B3LYP-D4/C-PCM run on third transition state in the aqueous cleavage of the Ti-N bond of TiF3-NH2 (a cluster model of the oxidised surface of a nitride of Ti) by H2O2 (keeping its O-O bond), 3 further explicit waters, etchant at 1 mol/L, a path on which the metal first binds the new group; at this point: Ti-N breaks and H transfer finished: titanium–nitrogen separation along the bond to the leaving group = 3.010 Å, magnitude of the imaginary vibrational frequency = 129 cm⁻¹